Calculated properties

Task: estimate the LAK on r2SCAN geometries result for an H atom (neighbours Ga at 1.53 Å (which has 3 O); nearest O at 2.49 and 2.75 Å) at an O vacancy holding one H (charge +1; as H on metal; the missing O was bonded to 3 Ga; nearest metals Ga at 1.7 Å, Ga at 2.7 Å, Ga at 2.8 Å, Ga at 3.1 Å and Ga at 3.4 Å) in amorphous gallium zinc oxide with an atomic Ga:Zn ratio of 5:1 (remark: such values missed their lab check, which had only other elements; a learned potential made the glass).
Answer: ²H quadrupolar coupling constant (C_Q) 0.088 MHz and EFG asymmetry parameter η 0.08

Q: What does r²SCAN give for an H atom (neighbours Ga at 1.65 Å (which has 4 O), In at 2.20 Å (5 O); nearest O at 2.55 and 2.75 Å) at an O vacancy holding one H (charge -1; as H on metal; the missing O was bonded to 1 In and 2 Ga; nearest metals Ga at 1.8 Å, Ga at 2.0 Å, In at 2.4 Å, Ga at 2.8 Å and In at 3.1 Å) in amorphous In-Ga oxide (In:Ga = 2:1) (remark: such values missed their lab check, which had only other elements; a learned potential made the glass; it may ionize in a larger cell; metals trap two of the electrons, and in HSE06 such forms are almost never as stable as charge +1)?
A: The ²H quadrupolar coupling constant (C_Q) is 0.066 MHz and the EFG asymmetry parameter η is 0.11.

Task: estimate the LAK on r2SCAN geometries result for an H atom (neighbours Ga at 1.58 Å (which has 3 O), Zn at 1.89 Å (4 O); nearest O at 2.71 and 2.74 Å) at an O vacancy holding one H (charge -1; as H on metal; the missing O was bonded to 1 Ga and 3 Zn; nearest metals Zn at 1.7 Å, Ga at 2.1 Å, Zn at 2.5 Å, Zn at 2.8 Å and In at 2.8 Å) in amorphous In-Ga-Zn-O (In:Ga:Zn = 2:1:2) (remark: such values missed their lab check, which had only other elements; a learned potential made the glass; it may ionize in a larger cell; metals trap two of the electrons, and in HSE06 such forms are almost never as stable as charge +1).
Answer: ²H quadrupolar coupling constant (C_Q) 0.085 MHz and EFG asymmetry parameter η 0.18